First-principles data

DFT (r2SCAN) gives tetragonal BaNbSiN [P4/nmm] a density of 4.85 g/cm3, an energy relative to the most stable decomposition products of 314 meV atom⁻¹, a cohesive energy (E<sub>coh</sub>) of 5.15 eV/atom and a density of states at the Fermi energy of 0.32 per eV per atom.
DFT (r2SCAN) gives Sr27O26Te [Fm-3m] a density of 5.00 g/cm3, an energy relative to the most stable decomposition products of 77 meV atom⁻¹ and a cohesive energy (E<sub>coh</sub>) of 5.17 eV/atom.
DFT (r2SCAN) gives tetragonal Sc<sub>2</sub>HfTaN<sub>4</sub> [P4/mmm] a density of 9.47 g/cm3, an energy relative to the most stable decomposition products of 100 meV atom⁻¹, a cohesive energy (E<sub>coh</sub>) of 7.08 eV/atom and a density of states at the Fermi energy of 0.27 per eV per atom.
DFT (r2SCAN) predicts that trigonal Ni<sub>13</sub>Pt<sub>11</sub> [P-3m1] has a density of 15.28 g/cm3, an energy relative to the most stable decomposition products of 34 meV atom⁻¹, a cohesive energy (E<sub>coh</sub>) of 5.21 eV/atom and a density of states at the Fermi energy of 0.65 per eV per atom.
DFT (r2SCAN) gives monoclinic CaHf<sub>2</sub>ZrN<sub>4</sub> [P2<sub>1</sub>/m] a density of 9.17 g/cm3, an energy relative to the most stable decomposition products of 25 meV atom⁻¹, a cohesive energy (E<sub>coh</sub>) of 6.82 eV/atom and a density of states at the Fermi energy of 0.16 per eV per atom.
DFT (r2SCAN) gives orthorhombic HfW<sub>2</sub>N<sub>4</sub> [Pbcn] a density of 12.73 g/cm3, an energy relative to the most stable decomposition products of -163 meV atom⁻¹ and a cohesive energy (E<sub>coh</sub>) of 7.07 eV/atom.
r2SCAN+U predicts that tetragonal BaSr<sub>3</sub>Fe<sub>2</sub>Ti<sub>2</sub>O<sub>12</sub> [P4/mmm] has a density of 5.56 g/cm3, an energy relative to the most stable decomposition products of 16 meV atom⁻¹ and a density of states at the Fermi energy of 0.07 per eV per atom.
DFT (r2SCAN) gives monoclinic Mn<sub>4</sub>AlSnBi<sub>3</sub> [Cm] a density of 8.06 g/cm3, a cohesive energy (E<sub>coh</sub>) of 2.94 eV/atom and a density of states at the Fermi energy of 0.521 per eV per atom.